Calculated properties

Task: estimate the r2SCAN+rVV10 result for ordered Hg0.5Zn0.5Se (Pna21).
Answer: volume 25.4 Å³ per atom